Calculated properties

Within r²SCAN, Cu4La3O2P4 (I4/mmm, #139) is found to have an electronic density of states near the Fermi level (within about 0.4 eV) of 0.268 states/eV per atom.

Ca4IrO6 (R-3c, #167) was studied in AK13, where its calculated max. energy gap near E_F equals 2.772 eV and its calculated E_LUMO − E_HOMO equals 0.000 eV.